Compound  Symmetry  System  Method  Remark  VBM depth below vacuum [eV]  measured
Mg2SSe  P3m1  (11-20) surface, 10.4 Å film  revTPSS  -  6.38  -
ordered In$_{0.5}$Ga$_{0.5}$Se  -  isolated sheet  PBEsol  doubtful  6.07  -
rocksalt CaSe  Fm$\bar{3}$m  (0 0 1)-oriented surface, 5.9 Å film  r2SCAN  -  5.13  -
InGaNSb  P3m1  (11$\bar{2}$0)-oriented surface, 3.9 Å film  vdW-DF-C09  -  4.86  -
BiSb$_7$Te$_{12}$  R3m  isolated sheet, 2 layers  RPBE+D3  -  4.55  -
LuInO$_3$  R$\bar{3}$  (10$\bar{1}$1)-oriented surface, 9.2 Å film  PBEsol  -  5.12  -
TaVO$_5$  P2$_1$/m  (0 1 0)-oriented surface, 7.5 Å film  r2SCAN+rVV10  -  6.96  -
CdCl$_2$  R$\bar{3}$m  isolated sheet, 4 layers  r2SCAN+D3(BJ)  -  8.31  -
GeSb$_2$Se$_4$  R3m  isolated sheet, 1 layer  rev-vdW-DF2  doubtful  5.83  -
orthorhombic BiF$_3$  -  (0 1 0)-oriented surface, 10.8 Å film  PBE+D3  -  8.53  -
ordered InP$_{0.5}$Sb$_{0.5}$  P3m1  (11$\bar{2}$0)-oriented surface, 6.6 Å film  r2SCAN  -  5.22  -
PaSb$_2$  -  thin (100)-oriented layer, about 9 Å thick, with P for the outermost Sb  HSEsol  -  4.48  -
ordered Ga$_{0.6}$Al$_{0.4}$As$_{0.2}$Sb$_{0.8}$  Imm2  (1 0 0)-oriented surface, 4.3 Å film  HSE06  -  5.38  -
wurtzite CdTe  -  (11$\bar{2}$0)-oriented surface, 11.5 Å film  LDA  -  5.48  CdTe (F-43m): ionisation energy 5.9 eV (sum of gap and electron affinity)
ZrO$_2$  -  thin (010)-oriented layer, about 10 Å thick, with Se for the outermost O  PBE  -  6.43  -
alpha-Ga$_2$O$_3$  R$\bar{3}$c  (0001)-oriented surface, 4.5 Å film  PBE  -  6.25  -
Sn$_2$SbS$_2$I$_3$  Cmc2$_1$  isolated sheet, 2 layers  LDA  -  5.30  -
AlTaO$_4$  C2/m  (1 0 0)-oriented surface, 11.6 Å film  PBEsol  -  7.68  -
Ba$_2$AgSb  Fm$\bar{3}$m  (1 1 0)-oriented surface, 11.6 Å film  r2SCAN  -  2.83  -
AlN  -  thin (110)-oriented layer, about 11 Å thick, with Ga for the outermost Al  HSE06  -  6.81  -
CdNiCl4  C2/m  sheet, 1 layer  HSEsol  -  8.62  -
MgTiO3  -  neutral Mg-on-Ti antisite in a sheet, 30-atom cell  PBEsol  doubtful  4.98  -
WS$_3$  P4/ncc  isolated sheet, 1 layer  r2SCAN+D3(BJ)  -  5.96  -
α-Sb$_2$Te$_3$  -  isolated sheet, 1 layer  HSEsol  -  5.34  -